First-principles data

HSE06 predicts that the Cr_Al defect in corundum (Al2O3) (charge state 0, 3 unpaired spins) has an on-site IFC of Cr (softest axis) of 28.3 eV/Å², an on-site force constant of Cr along the intermediate principal axis of 30.5 eV/Å² and an on-site force constant of Cr along the stiffest direction of 30.5 eV/Å².

scalar-relativistic r²SCAN gives a single gas-phase pair of neutral Ne and Nb atoms (energetically lowest electronic state obtained) an E_HOMO at R = 1.8 Å of -3.21 eV, an E_HOMO at R = 2 Å of -3.29 eV, an E_HOMO at R = 2.2 Å of -3.37 eV, an E_HOMO at R = 2.4 Å of -3.45 eV and an E_HOMO at R = 2.6 Å of -3.51 eV.

r²SCAN-D4//ωB97X-D3(BJ) gives the gas-phase reaction SiCl(CH3)3 + cyclo[NHSiH2NHSiH2] → Si(CH3)3(NHSiH2NHSiH2Cl) (second reactant: a molecular model of a silazane ring of two Si; surface modeled: silicon nitride) (remark: not checked against measurements; a structure keeps a stray imaginary mode) an enthalpy of activation at 298 K (singlet pathway, from separated reactants) of 87.4 kJ/mol.

HISS gives a single N-for-O substitution in a low-density model of amorphous InGaZnO4 at 4.75 g/cm³ (O site, d(O–Zn) = 1.95, 2.00, 2.05 Å and d(O–In) = 2.06 Å in the defect-free cell) (remark: a learned potential made the glass; not checked against measurements, and a related check on crystals missed; a single hole may be bound too weakly; one site in one model) an effective U of the defect of 0.01 eV.